Computed values

## layered hexagonal AlN co-doped with 6.25 cat% Zn and 2.08 cat% Mo, held flat, cell and ions relaxed to zero stress, single Al44Zn3MoN48 SQS cell
GGA-PBEsol results
remark: not checked against measurements
lattice constant a: 3.308 Å
lattice constant c: 4.199 Å

## α-cristobalite SiO2(101) with 4.9 F atoms per nm², ligand transfer F* + SOCl2 → Cl* + SOFCl, which hands Cl to a top Si atom (originally bonded to 3 O and 1 F), 1.63 nm^2 surface supercell
HSE06-D3(BJ)//r²SCAN+rVV10 results
remark: not checked against measurements
adsorption energy before reaction (negative if bound): -0.37 eV
reaction energy (from the separated reactants to the separated products): 0.40 eV
reaction energy (from the separated reactants to the adsorbed products, before desorption): 0.20 eV
desorption energy of the gaseous product: 0.20 eV

## amorphous gallium zinc oxide with an atomic Ga:Zn ratio of 1:2, interstitial H (charge 0; as H on metal; nearest metals Zn at 1.7 Å, Ga at 1.9 Å, Ga at 2.7 Å, Zn at 2.9 Å and Ga at 2.9 Å)
r²SCAN results
remark: not checked against measurements; a learned potential made the glass; the structure isn't a minimum in HSE06; this form is never the stable one in HSE06
standard deviation of the whole ESR pattern from In, Ga and H hyperfine splittings: 16.3 mT
standard deviation of the whole ESR pattern from In, Ga and H hyperfine splittings (without the nucleus that adds most): 4.6 mT
participation ratio of the spin (as a share of a cell of about 160 atoms): 0.037

## C (space group Fd-3m), Cu on C's site, charge 0, spin 3/2, about Td symmetry, nucleus: C with 4 C at 1.50 to 1.55 Å, 2.56 Å from the atom with the most spin, mean of 12 alike
DD-PBE0 on HSE06 geometries results
isotropic ¹³C hyperfine coupling a: -3.19 MHz
axial ¹³C hyperfine coupling b (A∥ = a + 2b): 0.90 MHz
net spin on the atom (in its Voronoi cell): 0.011 electrons

## hydroxylated monoclinic HfO2(-111) with terminal and bridging OH densities of 2.3 and 2.3 nm⁻² respectively, band of the O-H stretch of hydrogen-bonded OH bonded to two Hf (one mode per cell) at the reacting site after the step O-H* + SiMe2(NMe2)2 → O-SiMe2(NMe2)* + HNMe2, supercell cross-section 1.3 nm²
rev-vdW-DF2 results
remark: such values missed their lab check in r2SCAN+rVV10; the product may have lower forms
harmonic wavenumber: 3391 cm-1

## beta-MoSi2, Sn_Si defect
r²SCAN results
remark: may be far off, from a poor partition
Bader charge of the Sn atom (defect charge 0): 0.22 e

## bare wurtzite ZnO(10-10), N atom (in C9H24HfN3; bonded to 2 C and Hf) of the adsorbed product of the step Hf(NEtMe)4 → Hf(NEtMe)3* + NEtMe*, coverage 0.75 per nm²
PBEsol ΔSCF on r²SCAN+rVV10 geometries results
remark: not checked against measurements; the product may have lower forms
core-level N 1s binding-energy shift (relative to N bonded to 2 C and Hf in gaseous Hf(NEtMe)4): 0.04 eV

## N on O's site in amorphous In-Ga-Zn oxide (In:Ga:Zn = 2:1:2), at an O site originally bonded to Zn at 2.03 Å, Zn at 2.08 Å, In at 2.11 Å, In at 2.25 Å
HISS results
remark: a learned potential made the glass; not checked against measurements, and a related check on crystals missed; one site in one model
transition level below conduction band (+1/-1): 1.17 eV
transition level above valence band (+1/-1): 2.14 eV

## substitutional W at the Ti site 4.6 Å below the Si/Ti-terminated C54-TiSi2(131) surface, cell edges a₀ < b₀ < c₀
BEEF-vdW on rescaled rev-vdW-DF2 geometries results
remark: the same calculation in rev-vdW-DF2 missed its lab check on pure metals
substitution energy (W taken from solid W, Ti returned to solid Ti): 0.54 eV

## formation of the AlH⁺/Br⁻ ion pair in electron collisions with free AlHBr molecules
B2GP-PLYP-D3(BJ)//ωB97X-D3(BJ) results
remark: not checked against measurements
thermochemical threshold energy at 0 K: 7.87 eV

## a-InGaZnO4 model prepared by cooling at 3 K/ps, O atom (neighbours Ga at 1.89 Å (which has 4 O), Zn at 1.96 Å (4 O), Zn at 2.02 Å (4 O), Ga at 2.09 Å (3 O); 3.23 Å from the defect) at an O vacancy holding one H (charge -1; as H on metal; the missing O was bonded to 2 Ga and 1 Zn; nearest metals Ga at 1.6 Å, Zn at 1.7 Å, Ga at 2.1 Å, Ga at 3.1 Å and Zn at 3.5 Å)
HSE06 ΔSCF on r²SCAN geometries results
remark: not checked against measurements; a learned potential made the glass; it may ionize in a larger cell; metals trap two of the electrons, and in HSE06 such forms are almost never as stable as charge +1; without the cell's charged background, about 0.2 eV higher per unit of positive charge
core-level O 1s binding-energy shift (relative to its element's mean in the defect-free film): 0.41 eV

## the reaction HI* + O* → OH* + I* on Si-terminated IrSi(011) (axes b < a < c)
r²SCAN+rVV10//rev-vdW-DF2 results
remark: the same calculation in rev-vdW-DF2 missed its lab check
activation barrier from the separately adsorbed reactants: 0.02 eV

## gaseous bis(benzene)molybdenum (Mo(C6H6)2), Mo atom (bonded to 12 C), molecule in vacuo
r²SCAN ΔSCF on r²SCAN+rVV10 geometries results
remark: its lab check passed, but lacked some of these elements; its calibration, in a metal, may not carry over; less sure for a transition metal in a compound
core-level Mo 3d5/2 binding energy (from the vacuum level, calibrated to one measured line): 232.42 eV

## gaseous ZrF(NH2), name: amidofluorozirconium
B2GP-PLYP-D3(BJ)//ωB97X-D3(BJ) results
remark: not checked against measurements
anion vertical detachment energy: 0.79 eV

## LaF3(0001) slab, reaction La(OCH3)2* + F* → La vacancy + LaF(OCH3)2(g) at a top La atom (originally bonded to 9 F), 1.33 nm^2 surface supercell
rev-vdW-DF2//r²SCAN+rVV10 results
remark: not checked against measurements
desorption energy of the etch product: 5.57 eV

## gas-phase reaction TiMe → Ti + Me
a collision-limit estimate on PBE0-D3(BJ) results
remark: not checked against measurements; a ground state's spin is unsure
log10 of an upper bound on the high-pressure rate constant in s⁻¹ (200 °C): -11.2
log10 of an upper bound on the high-pressure rate constant in s⁻¹ (300 °C): -6.5
log10 of an upper bound on the high-pressure rate constant in s⁻¹ (400 °C): -3.1